Computed values

Compound; System; Method; Remark; Result
the reaction dmpd* → CH3C(CH)CHC(CH2)CH3* + H* on Ru(10-15); dmpd: 2,4-dimethylpentadienyl; rev-vdW-DF2; -; "C-H bond length in the transition state (breaking bond) 1.75 Å; absolute value of the transition-state imaginary frequency, frozen slab 832 1/cm; net Bader charge of the adsorbate at the transition state -0.57 e; zero-point vibrational energy correction to the forward reaction barrier -0.16 eV"
surface dissociation step CH₂CCHCC* + * → CHCCHCC* + H* on Al/Rh-terminated RhAl(110); -; rev-vdW-DF2; -; "C-H bond length in the transition state (breaking bond) 1.63 Å; absolute value of the transition-state imaginary frequency, frozen slab 778 1/cm; net Bader charge of the adsorbate at the transition state -1.42 e; zero-point vibrational energy correction to the forward reaction barrier -0.16 eV"
surface dissociation step CH₃C(CH)CH* + * → CH₃C(C)CH* + H* on Al/Sc-terminated Al₃Sc(111); -; rev-vdW-DF2; -; "C-H bond length in the transition state (breaking bond) 1.57 Å; absolute value of the transition-state imaginary frequency, frozen slab 1205 1/cm; net Bader charge of the adsorbate at the transition state -2.83 e; zero-point vibrational energy correction to the forward reaction barrier -0.20 eV"
N(CH₃)₃* → CH₃N(CH₂)CH₃* + H* on Pt(111); -; rev-vdW-DF2; -; "C-H bond length in the transition state (breaking bond) 1.79 Å; absolute value of the transition-state imaginary frequency, frozen slab 631 1/cm; net Bader charge of the adsorbate at the transition state 0.57 e; zero-point vibrational energy correction to the forward reaction barrier -0.20 eV"
reaction Ni(CH2CHCH2)(Cp)* + O* → Ni(cyclo[CCHCHCHCH])(CH2CHCH2)* + OH* on Ni(111); -; rev-vdW-DF2; -; "C-H bond length in the transition state (breaking bond) 1.45 Å; dTS(H-O), forming bond 1.26 Å; absolute value of the transition-state imaginary frequency, frozen slab 1506 1/cm; net Bader charge of the adsorbate at the transition state -0.75 e; zero-point vibrational energy correction to the forward reaction barrier -0.11 eV"
Langmuir–Hinshelwood step cyclo[CH(O)CHCHCHCH](a) + O(a) → cyclo[CCHCH(O)CHCH](a) + OH(a) over Mo(321); -; rev-vdW-DF2; -; "C-H bond length in the transition state (breaking bond) 1.54 Å; dTS(H-O), forming bond 1.15 Å; absolute value of the transition-state imaginary frequency, frozen slab 973 1/cm; net Bader charge of the adsorbate at the transition state -2.38 e; zero-point vibrational energy correction to the forward reaction barrier -0.12 eV"
reaction Ir(CH2CHCHCH2)(Cp)* → Ir(cyclo[CCHCHCHCH])(CH2CHCHCH2)* + H* on Ir(111); -; rev-vdW-DF2; -; "C-H bond length in the transition state (breaking bond) 1.38 Å; absolute value of the transition-state imaginary frequency, frozen slab 483 1/cm; net Bader charge of the adsorbate at the transition state 0.18 e; zero-point vibrational energy correction to the forward reaction barrier -0.14 eV"
surface dissociation step CH₃O* + * → HCHO* + H* on Al/Ni-terminated NiAl(110); -; rev-vdW-DF2; -; "C-H bond length in the transition state (breaking bond) 1.56 Å; absolute value of the transition-state imaginary frequency, frozen slab 976 1/cm; net Bader charge of the adsorbate at the transition state -1.11 e; zero-point vibrational energy correction to the forward reaction barrier -0.16 eV"
surface dissociation step CH₂C* + * → CHC* + H* on N/Ti-terminated TiN(100); -; rev-vdW-DF2; -; "C-H bond length in the transition state (breaking bond) 2.53 Å; absolute value of the transition-state imaginary frequency, frozen slab 66 1/cm; net Bader charge of the adsorbate at the transition state -1.07 e; zero-point vibrational energy correction to the forward reaction barrier -0.19 eV"
*CH₃C(O)N + *O → *CH₂C(O)N + *OH on Cu(111); -; rev-vdW-DF2; -; "C-H bond length in the transition state (breaking bond) 1.55 Å; dTS(H-O), forming bond 1.12 Å; absolute value of the transition-state imaginary frequency, frozen slab 741 1/cm; net Bader charge of the adsorbate at the transition state -1.81 e; zero-point vibrational energy correction to the forward reaction barrier -0.17 eV"
surface dissociation step CH₃C(C)CH₂* + * → CH₃C(C)CH* + H* on Al/Co-terminated CoAl(110); -; rev-vdW-DF2; -; "C-H bond length in the transition state (breaking bond) 1.67 Å; absolute value of the transition-state imaginary frequency, frozen slab 709 1/cm; net Bader charge of the adsorbate at the transition state -1.90 e; zero-point vibrational energy correction to the forward reaction barrier -0.15 eV"
CH₃CHCH₂* → CH₃CHCH* + H* on Rh(111); -; rev-vdW-DF2; -; "C-H bond length in the transition state (breaking bond) 1.59 Å; absolute value of the transition-state imaginary frequency, frozen slab 781 1/cm; net Bader charge of the adsorbate at the transition state -0.13 e; zero-point vibrational energy correction to the forward reaction barrier -0.17 eV"
H loss from CH₃NCH₂* to give CH₃NCH* and H* on the N-terminated (10-11) facet of epsilon-TaN; -; rev-vdW-DF2; -; "C-H bond length in the transition state (breaking bond) 1.70 Å; absolute value of the transition-state imaginary frequency, frozen slab 735 1/cm; net Bader charge of the adsorbate at the transition state -1.17 e; zero-point vibrational energy correction to the forward reaction barrier -0.12 eV"
reaction EtCpH* → (EtCp)* + H* on Si-terminated CoSi2(111); EtCpH: 1-ethylcyclopentadiene; rev-vdW-DF2; -; "C-H bond length in the transition state (breaking bond) 1.39 Å; absolute value of the transition-state imaginary frequency, frozen slab 824 1/cm; net Bader charge of the adsorbate at the transition state -0.31 e; zero-point vibrational energy correction to the forward reaction barrier -0.19 eV"
*CHCHCHCHCH + *O → *CHCHCHCHC + *OH on Co(0001); -; rev-vdW-DF2; -; "C-H bond length in the transition state (breaking bond) 1.42 Å; dTS(H-O), forming bond 1.27 Å; absolute value of the transition-state imaginary frequency, frozen slab 1514 1/cm; net Bader charge of the adsorbate at the transition state -1.65 e; zero-point vibrational energy correction to the forward reaction barrier -0.09 eV"
reaction acac* → CH3C(O)CHC(CH2)O* + H* on Si-terminated NiSi2(111); acac: acetylacetonate; rev-vdW-DF2; -; "C-H bond length in the transition state (breaking bond) 1.57 Å; absolute value of the transition-state imaginary frequency, frozen slab 945 1/cm; net Bader charge of the adsorbate at the transition state -1.69 e; zero-point vibrational energy correction to the forward reaction barrier -0.15 eV"
CH₃CHNC(CH₃)NC(CH₂)CH₃_ad → CH₃C(CH₂)NC(CH₃)NCCH₃_ad + H_ad on δ-Ni₂Si (100) (Ni-terminated, axes b < a < c); -; rev-vdW-DF2; -; "C-H bond length in the transition state (breaking bond) 1.75 Å; absolute value of the transition-state imaginary frequency, frozen slab 630 1/cm; net Bader charge of the adsorbate at the transition state -0.81 e; zero-point vibrational energy correction to the forward reaction barrier -0.18 eV"
reaction CH3C(CH2)CH2* → tmm* + H* on Al-terminated RuAl(100); tmm: trimethylenemethane; rev-vdW-DF2; -; "C-H bond length in the transition state (breaking bond) 1.55 Å; absolute value of the transition-state imaginary frequency, frozen slab 1230 1/cm; net Bader charge of the adsorbate at the transition state -1.42 e; zero-point vibrational energy correction to the forward reaction barrier -0.17 eV"
the reaction CH3CHCH* → CH3CCH* + H* on Al-terminated θ-CuAl2(001); -; rev-vdW-DF2; -; "C-H bond length in the transition state (breaking bond) 1.76 Å; absolute value of the transition-state imaginary frequency, frozen slab 635 1/cm; net Bader charge of the adsorbate at the transition state -2.24 e; zero-point vibrational energy correction to the forward reaction barrier -0.16 eV"
reaction cyclo[CH2CH2CH2CH2CH]* → cyclo[CH2CH2CH2CHCH]* + H* on Si-terminated C49-TiSi2(021) (axes a < c < b); -; rev-vdW-DF2; the barrier may be too low, as DFT didn't follow the whole path; "C-H bond length in the transition state (breaking bond) 1.85 Å; absolute value of the transition-state imaginary frequency, frozen slab 433 1/cm; net Bader charge of the adsorbate at the transition state -1.37 e; zero-point vibrational energy correction to the forward reaction barrier -0.18 eV"
dissociation of adsorbed Ti(CH₃)₂ into Ti(CH₂)(CH₃)* and H* on Al-terminated Al₃Ti(110); -; rev-vdW-DF2; the barrier may be too low, as DFT didn't follow the whole path; "C-H bond length in the transition state (breaking bond) 1.67 Å; absolute value of the transition-state imaginary frequency, frozen slab 986 1/cm; net Bader charge of the adsorbate at the transition state -0.91 e; zero-point vibrational energy correction to the forward reaction barrier -0.14 eV"
the reaction Ni(acac)2* → Ni(CH3C(O)CHC(CH2)O)(acac)* + H* on Ni/Si-terminated NiSi(111) precovered with 2.6 H per nm²; 1.54 nm² cell, acac: acetylacetonate; rev-vdW-DF2; -; "C-H bond length in the transition state (breaking bond) 1.62 Å; absolute value of the transition-state imaginary frequency, frozen slab 979 1/cm; net Bader charge of the adsorbate at the transition state -2.96 e"